S diffusion along the coincidence interface of Cu(001) with TiN(001), matched at 13:9 surface cells, rotated by 33.7°, TiN strained by 1.5% and 1.5% / DFT (PBEsol) (remark: the same calculation in r2SCAN missed its lab check; an idealized interface) / energy barrier for migration along [110] of the pair formed by S on a Cu site and a Cu vacancy: 1.17 eV / energy barrier for migration along [-110] of the pair formed by S on a Cu site and a Cu vacancy: 1.17 eV / Em of the S interstitial/interstitialcy along [110]: 1.39 eV / Em of the S interstitial/interstitialcy along [-110]: 1.39 eV